Compound  Space group  Method  Electrical resistivity due to phonon scattering at 300 K along the least resistive direction [μΩ·cm]  Resistivity anisotropy ρ_max/ρ_min  Resistivity due to phonon scattering at 77 K, calculated with Ziman's formula [μΩ·cm]  Phonon-limited temperature coefficient of resistivity α (300 K) [% per K]  Drude relaxation time at 300 K [fs]  Plasma frequency (PBEsol) [eV]
Li2Al5H  R-3m  GGA-PBEsol  6.23  7.86  0.88  0.402  12.3  6.74
Al3 Rh1 Si2 Th3  P-62m  GGA-PBEsol  41.82  1.31  7.94  0.365  10.0  3.13
Be1 Ni2 Zn1  P4/mmm  GGA-PBEsol  3.01  1.77  0.49  0.40  27.1  6.53
In4 K1 Mg2  P4/mmm  GGA-PBEsol  8.72  32.52  2.78  0.34  8.5  6.67